DFT results

scission of the Si-O bond of Si(CH2Cl)(CH3)2-OSiH3 by water with the help of H3PO4 in aqueous medium, with Si(CH2Cl)(CH3)2-OSiH3 a cluster model of a silylated oxide or low-k film, adduct-free direct pathway, 1 M etchant, 3 added explicit waters; ωB97M-V/SMD//B3LYP-D4 (remark: this method missed its lab check); relative electronic energy of the pre-reactive complex (separated reactants set to zero): -37.5 kJ mol⁻¹; electronic energy of the transition state relative to the separated reactants (Si-O forms, Si-O breaks and 4 H transfers): 49.4 kJ/mol; electronic energy change from the isolated reactants to the product complex: -22.3 kJ mol⁻¹
m-hafnium dioxide, Zr_{Hf}-Vac_{O} associate, charge +1, spin 1/2, on the O site with 3 Hf at a mean 2.08 Å, about C1 symmetry, nucleus: O with 4 Hf at 2.10 to 2.29 Å, 6.01 Å from the atom with the most spin; HSE06; principal component of A(¹⁷O) with the smallest absolute value: -11.2 MHz; intermediate-magnitude principal value of the ¹⁷O hyperfine tensor: -11.2 MHz; largest-magnitude principal value of the ¹⁷O hyperfine tensor: -15.4 MHz; core-polarization contribution to the ¹⁷O isotropic hyperfine coupling constant: 0.87 MHz
rutile GeO2 (P42/mnm), Si on Ge's site next to a vacancy of O, charge +1, spin 1/2, about C2v symmetry, nucleus: O with 1 Si at 1.76 Å and 2 Ge at 1.91 to 1.98 Å, 3.37 Å from the atom with the most spin, mean of 4 alike; r2SCAN on HSE06 geometries (remark: this charge is never the stable one; in a test radical the isotropic part was over 25% off the all-electron value); isotropic part of the ¹⁷O hyperfine tensor: -7.14 MHz; ¹⁷O dipolar hyperfine coupling T (A∥ = a_iso + 2T): -1.60 MHz
single H₂O (molecular or dissociated into 2 OH) in a-GaZnO (Ga:Zn = 1:2), at a site beside a void where it rests at charge 0 as two hydroxyls, with O bonded to Ga at 1.90 Å, Zn at 2.03 Å, Zn at 2.44 Å, and O bonded to Zn at 1.99 Å, Zn at 2.05 Å, Zn at 2.36 Å, Fermi level at the conduction band minimum, against water vapour; HSE06 (relaxed in HSE06) (remark: a learned potential made the glass; not checked against measurements, and a related check on crystals missed; without dispersion; one site in one model); E_form, charge state 0: -0.60 eV
amorphous InGaZnO4 (cooled at 3 K/ps), O atom (bonded to 1 In, 1 Ga and 1 Zn; 2.64 Å from the defect) at interstitial H (charge -1; as a hydroxyl; nearest metals Ga at 2.4 Å, Ga at 2.4 Å, Zn at 2.6 Å, Ga at 3.2 Å and Ga at 3.3 Å); LAK on r2SCAN geometries (remark: such values missed their lab check; a learned potential made the glass; it may ionize in a larger cell; metals trap two of the electrons, and in HSE06 such forms are almost never as stable as charge +1); ¹⁷O quadrupole coupling constant (C_Q): 4.93 MHz
hafnon (hafnium orthosilicate), F_{O}-Vac_{O} associate, defect charge +3, C1 point symmetry; PBEsol at r2SCAN's lattice; smallest bond length r(F–Hf) at the defect centre: 2.081 Å
elemental silicon (Fd-3m, no. 227), decohesion at a (111) layer of arsenic atoms substituting for silicon, As areal density 7.8 nm⁻², i.e. 1 per 2D primitive cell, uncharged cell, interlayer spacing 2.36 Å at the cut; r2SCAN (remark: the guests' form in the crystal is probably only metastable); unrelaxed E_sep (opening δ = 0.25 Å): 0.138 J/m2; unrelaxed E_sep (opening δ = 0.45 Å): 0.262 J/m2; unrelaxed E_sep (opening δ = 0.65 Å): 0.366 J/m2; unrelaxed E_sep (opening δ = 0.9 Å): 0.464 J/m2; unrelaxed E_sep (opening δ = 1.4 Å): 0.549 J/m2; unrelaxed E_sep (opening δ = 2.2 Å): 0.600 J/m2
ScF3(100) at its sixfold site, reaction Sc* + 3 F* + HBr(g) → Sc vacancy + ScF2Br(g) + HF(g) at a top Sc atom (originally bonded to 6 F), 1.62 nm² cell; rev-vdW-DF2//r2SCAN+rVV10 (remark: r2SCAN+rVV10 missed its lab check on which materials etch; includes a rearrangement of the surface; the vacancy's form may be peculiar to r2SCAN+rVV10); overall reaction energy, normalized per atom removed: 4.48 eV
TiSi2 (Fddd), free-standing 1.24 nm thick (111) film, with a the shortest axis and c the longest, 20 atomic layers, both faces Si-terminated and cut 0.28 Å above the next Si layer, with 4.4 N atoms/nm² adsorbed in an ordered layer on the top face, 300 K, current along [1-10], by projection on atomic spheres; r2SCAN; proportion of the total ballistic conductance G_bal in atomic plane 12 from the top (a plane of silicon): 1.3 %; proportion of the total ballistic conductance G_bal in atomic plane 13 from the top (a plane of silicon): 1.4 %; proportion of the total ballistic conductance G_bal in atomic plane 14 from the top (a plane of silicon): 1.1 %; proportion of the total ballistic conductance G_bal in atomic plane 15 from the top (a plane of silicon): 1.3 %; proportion of the total ballistic conductance G_bal in atomic plane 16 from the top (a plane of titanium): 14.3 %; proportion of the total ballistic conductance G_bal in atomic plane 17 from the top (a plane of titanium): 12.7 %
monoclinic zirconium oxide, Ti_{Zr}-Y_{Zr} associate, charge 0, spin 1/2, about C1 symmetry, nucleus: Y with 7 O at 2.16 to 2.47 Å, part of the defect, 4.61 Å from the atom with the most spin; DD-PBE0 on HSE06 geometries (remark: a lower, rearranged state exists; the isotropic part lacks core polarization); ⁸⁹Y Fermi contact coupling a_iso: -4.85 MHz; anisotropic ⁸⁹Y hyperfine parameter b (A∥ = a + 2b): -1.15 MHz
tetragonal SrTiO3 (I4/mcm), Co on Ti's site, charge -2, spin 3/2, about Ci symmetry, nucleus: Co with 6 O at 2.05 Å, part of the defect and with the most spin; PBEsol on HSE06 geometries (remark: some of the distortion may be the host's own); atomic spin population (Voronoi partitioning): 2.586 electrons
wurtzite gallium(III) nitride (P6_3mc, no. 186), B_{Ga}-Mn_{Ga} associate, charge +1, spin 3/2, about C1 symmetry, nucleus: B with 4 N at 1.65 to 1.67 Å, part of the defect, 3.15 Å from the atom with the most spin; DD-PBE0 on HSE06 geometries; ¹¹B Fermi contact term A_iso: 5.22 MHz; dipolar hyperfine coupling T of ¹¹B (A∥ = a_iso + 2T): 1.02 MHz; nuclear quadrupole coupling constant of ¹¹B: 0.19 MHz; atomic spin population (Voronoi partitioning): 0.017 electrons
tungsten silicide (I4/mmm, no. 139), Pd diffusion by exchange with a vacancy, substituting for W, as a complex with a vacant W site; PBEsol on r2SCAN geometries (remark: not checked against measurements; may not be converged with the cell's size); solute–vacancy binding energy (positive = attractive): 0.33 eV
sinoite (disilicon dinitride oxide), F_{O}-F_{O} associate, charge -1, spin 1/2, about Cs symmetry, nucleus: Si with 3 N at 1.77 to 1.80 Å and 2 F at 1.89 to 1.91 Å, with the most spin, mean of 2 alike; r2SCAN on HSE06 geometries (remark: this charge is never the stable one); atomic spin population (Voronoi partitioning): 0.259 electrons
4-atom Zn cluster on Ru(0001) covered by a full monolayer of H in fcc hollow sites, non-reacted adsorption configuration; PBEsol (remark: the same calculation in r2SCAN+rVV10 missed its lab check; a larger cell may hold a lower, longer shape); ΔE(upright or heaped − flat-lying): 0.46 eV
bare TiN(100), N atom (in C4H10N; bonded to 2 C, and to Ti of the surface) of the adsorbed product of the step SiH2(NEt2)2 → SiH2(NEt2)* + NEt2*, coverage 0.86 per nm²; PBEsol ΔSCF on r2SCAN+rVV10 geometries (remark: not checked against measurements; the program warned about the relaxation's electronic state; the product may have lower forms; the hole is probably overscreened in this small cell); core-level N 1s binding-energy shift (relative to N bonded to 2 C and Si in gaseous SiH2(NEt2)2, after adding the adsorbate-free surface's work function): -2.89 eV